Task: estimate the r2SCAN result for LiNbVF₆ (P4₂nm).
Answer: net magnetic moment μ 0.0 Bohr magnetons per atom